Calculated properties

* ordered W0.75Mo0.25Si2 [Immm], (010)-oriented surface, film thickness 11.7 Å: DFT-PBEsol mean NN distance 2.551 angstrom, slab thickness d between the centres of the outermost atoms 10.25 angstrom, shortest nearest-neighbor distance 2.509 angstrom